DFT results

At the DFT-LDA level, GaAlP₂ in P4̄m2 shows a V/N of 20.1 Å3/atom.